DFT results

## HgSe (100) surface [Pmn2<sub>1</sub>], 7.9 Å film
LDA results
remark: doubtful: a label or description may not fit the structure that was computed
calculated electronic band gap: 0.3 eV
experimental value: bulk HgSe (F-43m): band gap 0.0 eV (zero-gap material)

## AuCu<sub>2</sub> (001) surface [I4<sub>1</sub>/amd], 5.7 Å film
HISS results
remark: doubtful: it includes the strain energy of another functional's geometry
surface energy γ: 1.1 J/m2

## ordered Hf<sub>0.2</sub>Zr<sub>0.8</sub>Se<sub>2</sub> [C2/m], neutral selenium vacancy (site 1 of 5), 30-atom cell
BEEF-vdW results
remark: doubtful
cell spin magnetic moment: 0.390 μB
largest local magnetic moment (spin contribution): 0.053 μB

## H2ZnSO5 [C2/c], neutral Zn vacancy, 36-atom cell, from the pure elements
optB88-vdW results
remark: doubtful: it includes the strain energy of another functional's geometry
formation enthalpy: 6.9 eV